Calculated properties

amorphous ternary oxide containing gallium and zinc in a mole ratio of 2 to 1, O atom (bonded to 2 Ga and 1 Zn at 1.78 to 1.95 Å), defect-free, quenched sample 6; r2SCAN meta-GGA (remark: such values missed their lab check; a learned potential made the glass); ¹⁷O C_Q: 4.83 MHz; electric field gradient asymmetry parameter: 0.78
amorphous ternary oxide containing indium and gallium in a mole ratio of 3 to 1, O atom (bonded to 3 In and 1 Ga; 3.35 Å from the defect) at an O vacancy (charge +2; the missing O was bonded to 2 In and 1 Ga; nearest metals In at 2.3 Å, Ga at 2.3 Å, In at 2.4 Å, Ga at 3.2 Å and In at 3.4 Å); LAK on r2SCAN geometries (remark: such values missed their lab check; a learned potential made the glass; includes a lasting rearrangement of the glass); ¹⁷O C_Q: -2.80 MHz
amorphous In-Ga-Zn oxide (In:Ga:Zn = 3:2:1), O atom (bonded to 2 In, 1 Ga and 1 Zn; 2.58 Å from the defect) at an O vacancy holding one H (charge -1; as H on metal; the missing O was bonded to 1 In, 2 Ga and 1 Zn; nearest metals Ga at 1.8 Å, In at 1.9 Å, Ga at 2.3 Å, Zn at 2.3 Å and Ga at 3.5 Å); r2SCAN meta-GGA (remark: such values missed their lab check; a learned potential made the glass; metals trap two of the electrons, and in HSE06 such forms are almost never as stable as charge +1); ¹⁷O C_Q: -2.05 MHz; electric field gradient asymmetry parameter: 0.77
amorphous InGaZnO_x (In/Ga/Zn molar ratio 3/1/1), O atom (bonded to 1 In, 1 Ga and 1 Zn; 2.96 Å from the defect) at an O vacancy (charge +2; the missing O was bonded to 1 In, 1 Ga and 1 Zn; nearest metals In at 2.1 Å, Ga at 2.1 Å, Zn at 2.4 Å, In at 3.2 Å and Ga at 3.3 Å); HSE06 on r2SCAN geometries (remark: such values missed their lab check; a learned potential made the glass); ¹⁷O C_Q: -3.48 MHz
amorphous In-Ga-Zn oxide (In:Ga:Zn = 2:3:1), O atom (bonded to 1 In, 1 Ga and 1 Zn; 2.66 Å from the defect) at an O vacancy with one H 6.0 Å away (charge -1; as H on metal; the missing O was bonded to 1 In and 2 Ga; the metals nearest to the vacant site are In at 2.0 Å, Zn at 2.3 Å, Ga at 2.5 Å, Ga at 3.0 Å and In at 3.1 Å); HSE06 on r2SCAN geometries (remark: such values missed their lab check; a learned potential made the glass; it may ionize in a larger cell; metals trap two of the electrons, and in HSE06 such forms are almost never as stable as charge +1); ¹⁷O C_Q: 4.64 MHz
amorphous ternary oxide containing indium and gallium in a mole ratio of 1 to 1, O atom (bonded to 1 In and 2 Ga at 1.82 to 2.27 Å), defect-free, quenched sample 6; r2SCAN meta-GGA (remark: such values missed their lab check; a learned potential made the glass); ¹⁷O C_Q: -3.96 MHz; electric field gradient asymmetry parameter: 0.86
amorphous ternary oxide containing indium and zinc in a mole ratio of 5 to 1, O atom (bonded to 2 In and 1 Zn; 1.56 Å from the defect) at interstitial H (charge -1; as a hydroxyl; nearest metals Zn at 2.5 Å, Zn at 2.6 Å, In at 2.7 Å, In at 2.7 Å and In at 2.8 Å); HSE06 on r2SCAN geometries (remark: such values missed their lab check; a learned potential made the glass; it may ionize in a larger cell; metals trap two of the electrons, and in HSE06 such forms are almost never as stable as charge +1); ¹⁷O C_Q: 4.46 MHz
amorphous InGaZnO_x (In/Ga/Zn molar ratio 1/2/1), O atom (bonded to 2 In and 1 Zn; 3.29 Å from the defect) at an O vacancy (charge 0; the missing O was bonded to 1 In and 2 Ga; nearest metals Ga at 1.6 Å, In at 1.9 Å, Ga at 2.4 Å, Zn at 2.8 Å and In at 3.6 Å); LAK on r2SCAN geometries (remark: such values missed their lab check; a learned potential made the glass); ¹⁷O C_Q: 4.88 MHz
amorphous ternary oxide containing indium and zinc in a mole ratio of 1 to 2, O atom (bonded to 4 Zn; 3.45 Å from the defect) at an O vacancy (charge +2; the missing O was bonded to 1 In and 3 Zn; nearest metals Zn at 1.6 Å, Zn at 2.2 Å, Zn at 2.2 Å, In at 3.2 Å and In at 3.3 Å); HSE06 on r2SCAN geometries (remark: such values missed their lab check; a learned potential made the glass; includes a lasting rearrangement of the glass); ¹⁷O C_Q: -1.79 MHz
amorphous ternary oxide containing indium and gallium in a mole ratio of 1 to 2, O atom (bonded to 2 In and 1 Ga; 2.79 Å from the defect) at an O vacancy holding two H (charge 0; as two H on metals; the missing O was bonded to 1 In and 2 Ga; nearest metals Ga at 2.0 Å, Ga at 2.2 Å, In at 2.3 Å, Ga at 2.8 Å and Ga at 3.5 Å); LAK on r2SCAN geometries (remark: such values missed their lab check; a learned potential made the glass); ¹⁷O C_Q: 4.29 MHz
amorphous InGaZnO₄ quenched at 270 K/ps, O atom (bonded to 1 In, 1 Ga and 1 Zn; 1.62 Å from the defect) at interstitial H (charge -1; as a hydroxyl; nearest metals In at 2.4 Å, In at 2.6 Å, Zn at 2.6 Å, Zn at 2.8 Å and Ga at 2.9 Å); r2SCAN meta-GGA (remark: such values missed their lab check; a learned potential made the glass; it may ionize in a larger cell; metals trap two of the electrons, and in HSE06 such forms are almost never as stable as charge +1; includes a lasting rearrangement of the glass); ¹⁷O C_Q: 2.16 MHz; electric field gradient asymmetry parameter: 0.58
amorphous In-Ga-Zn oxide (In:Ga:Zn = 1:4:1), O atom (bonded to 2 Ga and 1 Zn; 3.47 Å from the defect) at interstitial H (charge +1; as a hydroxyl; nearest metals Zn at 2.4 Å, In at 2.7 Å, In at 2.8 Å, Zn at 2.9 Å and Ga at 3.2 Å); r2SCAN meta-GGA (remark: such values missed their lab check; a learned potential made the glass); ¹⁷O C_Q: 5.04 MHz; electric field gradient asymmetry parameter: 0.33
amorphous ternary oxide containing indium and zinc in a mole ratio of 2 to 1, O atom (bonded to 3 In and 1 Zn; 2.84 Å from the defect) at interstitial H (charge +1; as a hydroxyl; nearest metals In at 2.6 Å, In at 2.7 Å, In at 2.8 Å, In at 2.9 Å and In at 3.0 Å); LAK on r2SCAN geometries (remark: such values missed their lab check; a learned potential made the glass; the sign means little, as η is near 1); ¹⁷O C_Q: -2.95 MHz
amorphous InGaZnO_x (In/Ga/Zn molar ratio 1/1/2), O atom (bonded to 2 In, 1 Ga and 1 Zn at 1.89 to 2.27 Å), defect-free, quenched sample 8; r2SCAN meta-GGA (remark: such values missed their lab check; a learned potential made the glass); ¹⁷O C_Q: -2.74 MHz; electric field gradient asymmetry parameter: 0.53
amorphous Ga-Zn oxide (Ga:Zn = 1:1), O atom (bonded to 2 Ga and 1 Zn; to 2 Ga and 2 Zn without the defect; 3.00 Å from the defect) at interstitial H (charge +1; as a hydroxyl; nearest metals Ga at 2.4 Å, Zn at 2.6 Å, Zn at 2.9 Å, Ga at 3.2 Å and Zn at 3.2 Å); LAK on r2SCAN geometries (remark: such values missed their lab check; a learned potential made the glass; includes a lasting rearrangement of the glass); ¹⁷O C_Q: 4.85 MHz
amorphous In-Ga-Zn oxide (In:Ga:Zn = 2:1:3), O atom (bonded to 2 In, 1 Ga and 1 Zn; 2.81 Å from the defect) at interstitial H (charge -1; as a hydroxyl; nearest metals Zn at 2.4 Å, Ga at 2.4 Å, Zn at 2.4 Å, Zn at 2.7 Å and Ga at 3.1 Å); LAK on r2SCAN geometries (remark: such values missed their lab check; a learned potential made the glass; it may ionize in a larger cell; metals trap two of the electrons, and in HSE06 such forms are almost never as stable as charge +1); ¹⁷O C_Q: 3.27 MHz